crystal & symmetry & system & method & remark & result \\
\hline
($\bar{1}$11)-oriented β-ZrF$_{4}$ surface & - & ligand transfer F* + SiCl2(CH3)2 → Cl* + SiFCl(CH3)2, which hands Cl to a top Zr atom (originally bonded to 6 F), periodic surface cell, 1.80 nm² in area & r²SCAN+rVV10 & - & length of the new Cl-Zr bond in the product 2.33 Å \\
the product complex of the gas-phase protolysis ZrH2Cl2 + H2 → ZrH3Cl + HCl & - & singlet & ωB97X-D3(BJ) & - & Zr-Cl distance (bond that the reaction breaks) 2.77 Å; Zr-Cl Mayer bond order (bond that the reaction breaks) 0.32; H-H distance (bond that the reaction breaks) 3.06 Å; H-H Mayer bond order (bond that the reaction breaks) 0.00; Zr-H distance (bond that the reaction forms) 1.85 Å; Zr-H Mayer bond order (bond that the reaction forms) 0.97 \\
gas-phase dissociative ionization e⁻ + BMe2(hfac) → BMe(hfac)⁺ + CH3 + 2 e⁻ & - & hfac: hexafluoroacetylacetonato & ωB97M-V//ωB97X-D3(BJ) & not checked against measurements & thermochemical threshold energy at 0 K 9.25 eV \\
α-cristobalite SiO$_{2}$(101) with a single-silanol density of 4.9 × 10^14 cm⁻² & - & etch step (*O)3SiF + HF(g) + H2O(g) → (*O)2SiF2 + *OH + H2O(g) (HF breaking the Si-O back bond, with H2O as the proton's relay; biaxially strained by +4%), periodic surface cell, 1.76 nm² in area & transition-state theory on rev-vdW-DF2//r²SCAN+rVV10 & r2SCAN+rVV10 missed its lab check on barriers & log10 of the rate constant of crossing the barrier in s⁻¹ (from the adsorbed state, 25 °C) -6.6; log10 of the rate constant of crossing the barrier in s⁻¹ (from the adsorbed state, 250 °C) 1.2; log10 of the rate constant of crossing the barrier in s⁻¹ (from the adsorbed state, 600 °C) 5.3 \\
atomically adsorbed chlorine on CH$_{3}$-covered NbSi$_{2}$(10$\bar{1}$2) (Si-terminated, initial CH$_{3}$ coverage 7.8/nm²) & - & slab area 1.53 × 10⁻¹⁴ cm² per cell & rev-vdW-DF2 & this method missed its lab check on clean surfaces; the surface itself rearranges; may include a further rebuilding of the surface & adsorption energy (negative if bound) -3.49 eV; change in adsorption energy from the clean surface (positive if weaker) 0.24 eV \\
H interstitial near the amorphous HfO$_{2}$/monolayer WS$_{2}$ interface & - & depth 0.4 Å in 1L-WS$_{2}$ (from interface 2), 1 O neighbours at q = +1, 1 Hf neighbours at q = -1 & HISS & one site in one model; the same calculation in HSE06 missed its lab check & effective correlation energy U (charge 0) -2.94 eV \\
reaction cyclo[CH2CHCHCHCHCH]* → C6H6* + H* on Al/Ru-terminated RuAl(110) & - & - & rev-vdW-DF2 & this method missed its lab check & activation barrier from the adsorbed reactant 0.63 eV \\
bare rutile GeO$_{2}$(110) & - & ordered monolayer of the alcohol C4H10O (R-OH → RO* + H*, R = butyl, H* on a surface anion), 4.2 molecules/nm², 3 per cell & rev-vdW-DF2 & this kind of calculation missed its lab check; sensitive to the slab's thickness; such changes were mostly too negative; protons moved, so the layer isn't quite the equation's product & change in work function on coating (the step in the vacuum level, with no band bending) -2.22 eV \\
wurtzite gallium nitride & P6$_{3}$mc & pair made of F on the N site and Fe on the Ga site, charge +2, spin 5/2, about Cs symmetry, nucleus: Ga with 4 N at 1.93 to 1.96 Å, 3.2 Å from the atom with the most spin, mean of 2 alike, the lower in isotropic coupling's size of 2 such & DD-PBE0 on HSE06 geometries & the isotropic part lacks core polarization & isotropic ⁶⁹Ga hyperfine coupling a 7.50 MHz; axial ⁶⁹Ga hyperfine coupling b (A∥ = a + 2b) 1.41 MHz \\
3C-silicon carbide & F$\bar{4}$3m & Ru on the Si site, 3C polytype, charge +1, spin 1/2, about D2d symmetry, nucleus: Si with 4 C at 1.88 to 1.92 Å, 3.11 Å from the atom with the most spin, mean of 4 alike & r²SCAN on HSE06 geometries & - & net spin on the atom (in its Voronoi cell) 0.022 electrons \\
amorphous mixed oxide of indium, gallium and zinc in the atomic proportions 1:4:1 & - & Ga atom (bonded to 5 O; 2.38 Å from the defect) (the higher in shift of 2 such) at interstitial H (charge +1; as a hydroxyl; nearest metals Ga at 2.4 Å, Ga at 2.4 Å, Zn at 2.4 Å, Ga at 2.8 Å and Zn at 3.1 Å) & DFT (r2SCAN) & not checked against measurements; a learned potential made the glass; without the cell's charged background, about 0.2 eV higher per unit of positive charge; with the core hole its sign may differ & initial-state Ga 1s binding-energy shift (relative to its element's mean in the defect-free film) 0.25 eV; initial-state Ga 1s binding-energy shift (relative to the same atom without the defect) 0.32 eV \\
gaseous Zn(SMe) & - & name: (methanethiolato)zinc & binary-encounter-Bethe (BEB) theory on G0W0 levels//ωB97X-D3(BJ) & this method missed its lab check & peak total electron-impact ionization cross section 11.0 Å² \\
amorphous mixed oxide of indium, gallium and zinc in the atomic proportions 3:1:1 & - & O atom (of those within 4 Å) whose 1s level changes most at an O vacancy holding one H (charge -1; with two electrons trapped on metals) & DFT (r2SCAN) & such values missed their lab check; a learned potential made the glass; most sites may ionize in a larger cell; some sites aren't minima in HSE06; some sites include a lasting rearrangement of the glass; most sites are probably less stable than at charge +1 & size of the quadrupole coupling C_Q of ¹⁷O (mean over 30 sites) 3.61 MHz; size of the quadrupole coupling C_Q of ¹⁷O (lowest of 30 sites) 1.15 MHz; size of the quadrupole coupling C_Q of ¹⁷O (highest of 30 sites) 5.54 MHz; scatter (1σ) of the size of the quadrupole coupling C_Q of ¹⁷O (over 30 sites) 1.28 MHz; size of the quadrupole coupling C_Q of ¹⁷O (mean over the 3 sites where it's bonded to 2 In and 1 Ga) 3.97 MHz; size of the quadrupole coupling C_Q of ¹⁷O (mean over the 3 sites where it's bonded to 2 In and 1 Zn) 5.26 MHz \\
hafnium oxide & Pca2$_{1}$ & pair made of Al on the Hf site and Ti on the Hf site, charge 0, spin 1/2, about C1 symmetry, nucleus: Hf with 7 O at 2.02 to 2.26 Å, 2.23 Å from the atom with the most spin & hybrid DFT (HSE06) & a lower, rearranged state exists; the electron may be partly the host's own; the isotropic part lacks core polarization & principal ¹⁷⁷Hf hyperfine value (smallest in size) -10.3 MHz; principal ¹⁷⁷Hf hyperfine value (middle in size) -10.6 MHz; principal ¹⁷⁷Hf hyperfine value (largest in size) -11.4 MHz \\
AlAs (F-43m) with 6.25% of the Al atoms replaced by Be (1.4×10²¹ cm⁻³) & - & neutral dopants in a periodic supercell, undoped r2SCAN lattice parameters, without SOC & HSE06 on r²SCAN geometries & not checked against measurements & shift of the valence band edge on doping (aligned at the host's cores) 0.161 eV; spectral weight kept by the valence band edge 99 %; share of the valence band edge on Be 1.5 %; shift of the conduction band edge on doping (aligned at the host's cores) 0.115 eV; spectral weight kept by the conduction band edge 100 %; share of the conduction band edge on Be 2.3 % \\
indium gallium oxide (amorphous, 1 In per 2 Ga) & - & Ga atom (bonded to 5 O; 3.04 Å from the defect) at interstitial H (charge -1; as H on metal; nearest metals Ga at 1.7 Å, In at 1.9 Å, Ga at 3.0 Å, Ga at 3.3 Å and In at 3.3 Å) & LAK on r²SCAN geometries & such values missed their lab check; a learned potential made the glass; usually not the lowest form at this charge & quadrupole coupling C_Q of ⁷¹Ga 15.6 MHz \\
N$_{2}$H$_{4}$/Mo(110) with 2.3 acac nm⁻² preadsorbed & - & 1.75 nm² cell, acac: acetylacetonate & RPBE//rev-vdW-DF2 & the same calculation in rev-vdW-DF2 missed its lab check on clean surfaces; the layer has a lower arrangement that the search missed & adsorption energy (negative if bound) -0.59 eV \\
diamond cubic silicon & - & pair made of substitutional As and substitutional Sb, total spin moment of 1 μB in the +1 charge state and 0 μB in the 0 charge state & hybrid DFT (HSE06) & it has rearranged away from the named sites; the pair isn't bound at some charges; one vibration describes it poorly; from an extrapolated curve; such barriers missed their lab check, and real ones can be far lower & classical capture barrier from the configuration-coordinate curves (electron capture at charge +1) 0.00 eV; classical capture barrier from the configuration-coordinate curves (hole capture at charge 0) 0.02 eV \\
reaction Ir(EtCp)(chd)* → Ir(cyclo[C(CHCH3)CHCHCHCH])(chd)* + H* on Ir(211) precovered with 7.7 NH per nm² & - & 1.82 nm² cell, chd: 1,3-cyclohexadiene & optB88-vdW//rev-vdW-DF2 & the same calculation in rev-vdW-DF2 missed its lab check on clean surfaces' barriers; it binds differently on the clean surface; the clean surface's value is doubtful & energy of the transition state less that on the clean surface, both relative to the gas 3.70 eV \\
amorphous In-Ga-Zn oxide (In:Ga:Zn = 1:3:6) & - & O atom (bonded to 1 Ga and 3 Zn; 3.20 Å from the defect) at an O vacancy holding one H (charge -1; as H on metal; the missing O was bonded to 1 Ga and 3 Zn; nearest metals Zn at 1.7 Å, Ga at 1.8 Å, Zn at 2.1 Å, Zn at 2.1 Å and Ga at 3.4 Å) & DFT (r2SCAN) & such values missed their lab check; a learned potential made the glass; it may ionize in a larger cell; metals trap two of the electrons, and in HSE06 such forms are almost never as stable as charge +1 & quadrupole coupling C_Q of ¹⁷O 2.87 MHz; field-gradient asymmetry η 0.65 \\
cubic yttrium oxide & - & N on the O site, net magnetization 1 μB (q = +4), 2 μB (q = +3), metastable geometry for q = +3 & HISS & it has rearranged away from the named sites; one charge is never the lowest (negative U) & mass-weighted displacement ΔQ between the charge states (+4/+3) 2.83 amu^½ Å; largest displacement of an atom between the charge states (+4/+3) 0.16 Å \\
gallium zinc oxide (amorphous, 1 Ga per 1 Zn) & - & H atom (neighbours Ga at 1.66 Å (which has 3 O), Ga at 1.83 Å (3 O); nearest O at 2.61 and 2.65 Å) at an O vacancy holding one H (charge 0; as H on metal; the missing O was bonded to 3 Ga; nearest metals Ga at 1.6 Å, Ga at 2.0 Å, Ga at 2.1 Å, Zn at 3.2 Å and Zn at 3.3 Å) & HSE06 on r²SCAN geometries & not checked against measurements; a learned potential made the glass; it may ionize in a larger cell; this form is never the stable one in HSE06 & isotropic ¹H hyperfine coupling 114 MHz; principal ¹H hyperfine value (smallest in size) 100 MHz; principal ¹H hyperfine value (middle in size) 102 MHz; principal ¹H hyperfine value (largest in size) 140 MHz \\
carbon & Fd$\bar{3}$m & pair made of substitutional Be and substitutional Be, net charge 0, S = 1 spin state, roughly trigonal (C_3v) & PBEsol on HSE06 geometries & - & net spin on all the Be atoms 0.19 electrons; net spin on all the C atoms 1.81 electrons \\
reaction of In(CH$_{3}$)(NH$_{2}$)$_{2}$ with NH$_{3}$ to form In(NH$_{2}$)$_{3}$ and CH$_{4}$ in the gas phase & - & - & transition-state theory with Eckart tunneling on ωB97M-V//ωB97X-D3(BJ) & this method missed its lab check on rates & log10 of the reaction probability per collision (100 °C, high-pressure limit) -18.5; log10 of the reaction probability per collision (200 °C, high-pressure limit) -15.7; log10 of the reaction probability per collision (300 °C, high-pressure limit) -13.8; log10 of the reaction probability per collision (400 °C, high-pressure limit) -12.4 \\
Ag_i in a-SiN:H ([H] = 20 at.%) & - & averaged over cells with only the lowest-energy site of each counted & HSE06 on r²SCAN geometries & not checked against measurements; the glass is a bond-switching model; the guest binds to a flaw of the glass in some cells & transition level above valence band (+1/-1) 2.95 eV \\
SiFI3* → SiFI2* + I* on the Si-terminated Mo5Si3(110) surface & - & - & RPBE//rev-vdW-DF2 & the reactant is unbound in this method, so this means little & activation barrier from the adsorbed reactant 0.09 eV \\
A-type lanthanum oxide & - & pair made of N on the O site and Si on the La site, charge +3, spin 1/2, on the O site with 4 La at a mean 2.39 Å, about C1 symmetry, nucleus: O with 1 Si at 1.64 Å and 3 La at 2.43 to 2.59 Å, 2.75 Å from the atom with the most spin & r²SCAN on HSE06 geometries & - & quadrupole coupling eQVzz/h of ¹⁷O -2.10 MHz; net spin on the atom (in its Voronoi cell) 0.017 electrons \\
amorphous HfOF$_{2}$ model & - & reaction Hf* + 4 F* + 2 HNMe2(g) → Hf vacancy + HfF2(NMe2)2(g) + 2 HF(g) at a top Hf atom (originally bonded to 6 F), periodic surface cell, 1.39 nm² in area & r²SCAN+rVV10 & this method missed its lab check on which materials etch; one site of one small amorphous model & overall reaction energy per atom removed 5.21 eV \\
m-Hf$_{0.5}$Zr$_{0.5}$O$_{2}$ (001) slab in vacuum (P21/c, 6 cation layers) & - & Hf and Zr in alternate planes, 2×1 cell, bare, doped with 1 Si for Hf per 53 Å² cell, dopants in the outermost cation layer at the face with the lower vacuum level before doping & LDA on r²SCAN+rVV10 geometries & the same calculation in r2SCAN+rVV10 missed its lab check; includes a lasting rearrangement of the host & segregation energy from the film's middle (negative if favorable) -1.816 eV per Si \\
interstitial oxygen close to the interface between Al$_{2}$SiO$_{5}$ and GaN(0001) & - & 4.6 Å into amorphous Al$_{2}$SiO$_{5}$ from interface 2 (N face, (000$\bar{1}$), of GaN against Al$_{2}$SiO$_{5}$), bonded to 2 Al + 1 O at charge 0 and to 2 Al at charge -2 & hybrid DFT (HSE06) & one site in one model; its depth differs with its charge; this method missed its lab check & isotropic O-17 hyperfine coupling of the atom with the most spin (charge state -1) -49.7 MHz \\
SiF$_{2}$I(ads) on the mixed Mo–Si termination of tetragonal MoSi$_{2}$(110) & - & - & r²SCAN+rVV10//rev-vdW-DF2 & the same calculation in rev-vdW-DF2 missed its lab check & formation energy (against HF(g), SiH4(g), HI(g) and H2(g)) -5.28 eV \\
fully strained Si$_{0.5}$Ge$_{0.5}$ epilayer on (001)-oriented silicon & - & Ge atom (bonded to 3 Si at 2.38 to 2.40 Å and 1 Ge at 2.43 Å; 3.8 Å from the defect's centre; 0.7 Å into the Si0.5Ge0.5 from the interface) at a Ge vacancy (charge 0; 3.5 Å into the Si0.5Ge0.5 from the interface) in a stack & r²SCAN ΔSCF on HSE06 geometries & atoms' shifts narrowly missed their lab check; one small model of the interface & core-level Ge 2p binding-energy shift (relative to the same atom without the defect) -0.12 eV \\